First-principles data

compound & space group & case & functional & remark & result \\
\hline
a-HfOF2 & - & reaction Hf(C2H5)3* + F* → Hf vacancy + HfF(C2H5)3(g) at a top Hf atom (originally bonded to 6 F), lateral cell area of 1.39 nm² & rev-vdW-DF2//r²SCAN+rVV10 & not checked against measurements; one site of one small amorphous model & desorption energy (E_des) of the etch product 2.16 eV \\
cubic zinc telluride (ZnTe) & F-43m, no. 216 & Pt-on-Zn substitution, under the most favourable growth conditions for the dopant, Δμ_Pt = -0.55 eV and Δμ_Zn = -0.7 eV relative to the elemental phases & r²SCAN+rVV10 with HSE06 band edges & not checked against measurements & formation energy in the 0 charge state with the Fermi level at the valence band maximum 1.93 eV; formation energy in the -1 charge state with the Fermi level at the valence band maximum 2.99 eV; formation energy in the -2 charge state with the Fermi level at the valence band maximum 4.73 eV; ΔH_f (E_F = E_VBM + E_g/2) 1.83 eV \\
4H-SiC & - & Mg-on-Si substitution neighboring a Mg-on-Si substitution, hexagonal and quasi-cubic Si sites, net spin 2 μB at charge 0 and 3 μB at charge -1, metastable configuration at charge -1 & DD-r²SCAN & the spin is unsure; may be a broken-symmetry spin state & acceptor ionization energy (0/-) 0.90 eV; acceptor level (0/-) below E_c 2.60 eV \\
chlorinated monoclinic HfO2(-111), with 9.2 Cl per nm² & - & ligand transfer Cl* + Si(CH3)3(NMe2) → NMe2* + SiCl(CH3)3, which hands NMe2 to a top Hf atom (originally bonded to 4 O and 3 Cl), 1.31 nm² cell & rev-vdW-DF2//r²SCAN+rVV10 & not checked against measurements; a far lower form of the product probably exists; includes the strain of a crowded layer & E(adsorbed products) − E(separated reactants) 0.86 eV \\
third transition state in the aqueous cleavage of the Si-O bond of SiF3-OSi(OH)3 (a cluster model of SiO2) by water (helped by acetic acid) & - & 3 further explicit waters, etchant at 1 mol/L, associative path; at this point: 2 H transfers & B3LYP-D4/C-PCM & - & Si-O bond distance (bond to the leaving group) 1.852 Å; magnitude of the unstable-mode frequency 577 cm⁻¹ \\
Al2O3 (amorphous, 7.2 surface OH per nm²) & - & O atom (bonded to C and Ti, and to Al of the surface; O-C 1.45 Å, O-Ti 1.95 Å, O-surface Al 1.84 Å) of intact adsorbed Ti(OiPr)4, surface concentration Γ = 0.45 nm⁻² & r²SCAN ΔSCF on r²SCAN+rVV10 geometries & not checked against measurements; one small patch, and a learned potential made the glass; the surface is metastable, as it has a lower form; a bond of the surface opens & oxygen 1s core-level binding-energy shift relative to O bonded to C and Ti in gaseous Ti(OiPr)4 1.09 eV; initial-state part of the O 1s shift (relative to O bonded to C and Ti in gaseous Ti(OiPr)4) 1.56 eV; final-state (screening) part of the O 1s shift (relative to O bonded to C and Ti in gaseous Ti(OiPr)4) -0.47 eV \\
I atom adsorbed on Ru–Si-terminated CsCl-structured RuSi(110) bearing 12.3 F/nm² & - & simulation cell of 0.97 nm² in the surface plane & optB88-vdW//rev-vdW-DF2 & the same calculation in rev-vdW-DF2 missed its lab check on clean surfaces; the surface itself rearranges; the layer rearranges into a lower form than its reference; the layer has a lower arrangement that the search missed; may include a further rebuilding of the surface & energy of adsorption (negative = exothermic) -2.44 eV; change in adsorption energy relative to the clean surface (positive = weaker binding) 0.23 eV \\
B4 ZnO & - & Zn-site vacancy neighboring a F-on-O substitution, total spin moment of 1 μB in the 0 charge state and 0 μB in the -1 charge state & hybrid DFT (HSE06) & - & acceptor ionization energy (0/-) 0.77 eV; acceptor level (0/-) below E_c 1.78 eV \\
SiH3CH3* → SiH2CH3* + H*, Ni/Si-terminated NiSi(111), 1.9 Me-amd nm⁻² precoverage & - & 1.54 nm² cell, Me-amd: N,N'-dimethylacetamidinate & harmonic transition-state theory on RPBE//rev-vdW-DF2 & the search may have missed a lower arrangement of the layer; the reactant is unbound in this method, so this means little & log10(k_f/s⁻¹) at 200 °C 9.1; log10(k_f/s⁻¹) at 300 °C 9.5; log10(k_f/s⁻¹) at 400 °C 9.7 \\
α-cristobalite SiO2(101) slab with 4.9 single Si–OH groups per square nanometer of surface & - & reaction O-AlMe2* + AcOH → O-AlMe(OAc)* + CH4 (co-reactant's ligand exchange; following O-H* + AlMe3 → O-AlMe2* + CH4; the grafted Al is bonded to one O and one OH of the surface), periodic cell with a 1.63 nm² cross section & r²SCAN+rVV10 & not checked against measurements; includes a rearrangement of the surface & energy change on reactant adsorption (adsorbed minus separated) -1.02 eV \\
H2 adsorbed on Si-terminated MnP-type RhSi(011) (axes b < a < c) precovered with 18.9 F per nm² & - & simulation cell of 1.58 nm² in the surface plane & RPBE//rev-vdW-DF2 & the same calculation in rev-vdW-DF2 missed its lab check on clean surfaces; the surface itself rearranges; the layer rearranges into a lower form than its reference; an adsorbed state may be short-lived; the layer has a lower arrangement that the search missed; may include a further rebuilding of the surface & energy of adsorption (negative = exothermic) 0.00 eV; change in adsorption energy relative to the clean surface (positive = weaker binding) -0.01 eV \\
bond-breaking step (CH3)3CNH2* → CH3C(CH2)(CH3)NH2* + hydrogen adatom on molybdenum (110) with a preadsorbed NH density of 10.7 nm⁻² & - & simulation cell of 1.12 nm² in the surface plane & harmonic transition-state theory on r²SCAN+rVV10//rev-vdW-DF2 & the same calculation in rev-vdW-DF2 missed its lab check on clean surfaces' barriers; may be too fast, as any rise to the separated fragments isn't counted & log10(k_f/s⁻¹) at 200 °C 0.5; log10(k_f/s⁻¹) at 300 °C 2.5; log10(k_f/s⁻¹) at 400 °C 3.9; log10(reaction probability per collision from the gas) at 300 °C, site blocking by the layer ignored -8.9 \\